Simulation summary

compound & system & method & remark & result \\
\hline
Σ9 (221)[1-10] symmetric tilt grain boundary in CsCl-type IrAl & - & LAK + Landauer transport & the same calculation in r2SCAN missed its lab check on pure metals' clean boundaries; may not be converged & RA 8.04 fΩ m²; mean electron reflection probability 69.4 %; conductance per area from the Landauer formula 0.08633 ×10¹⁵ S/m² \\
gas-phase ion-pair formation e⁻ + CuF(dmap) → Cu(dmap)⁺ + F⁻ + e⁻ & dmap: 1-dimethylamino-2-propoxo & PBE0-D3(BJ)//ωB97X-D3(BJ) & not checked against measurements & thermochemical threshold at 0 K 8.16 eV \\